DFT-r2SCAN gives vanadium substituting for hafnium in HfZr2Cu (P4/mmm) (site fraction 1/8) a ΔE_sub of 0.9 eV.

rev-vdW-DF2 predicts that La substituting for Nb (12-fold site) in Nb5Te4 (I4/m) (1 in 15) (remark: doubtful: it includes the strain energy of another functional's geometry) has a ΔE_sub of 1.3 eV.

BEEF-vdW gives Sc_Ta (next to 5 Se and 1 Te) in Ta2W2Se7Te (Pm) (site fraction 1/4) (remark: doubtful: it includes the strain energy of another functional's geometry) a ΔE_sub of -0.4 eV.

DFT-r2SCAN predicts that In substituting for Ru in Ba2LaRuO6 (R-3) (1 in 4) (remark: not the ground state) has a ΔE_sub of 1.9 eV.

PET-OMat-S (machine-learned potential) predicts that In substituting for Ga in MgGa2SiN4 (I-42m) (1 in 10) has a ΔE_sub of 1.4 eV.

SevenNet-0 (machine-learned potential) predicts that H_N in pyrite-type palladium pernitride (site fraction 1/32) has a ΔE_sub of -0.3 eV.

DFT-PBEsol predicts that Ag_Cu in copper(I) tetracyanoborate (CuBC4N4) (P-43m) (site fraction 1/4) has a ΔE_sub of 1.0 eV.

DFT-HSE06 gives As_Si (5-fold site) in Ca2Pt4GaSi3 (C222) (site fraction 1/9) (remark: doubtful: it includes the strain energy of another functional's geometry) a ΔE_sub of 0.1 eV.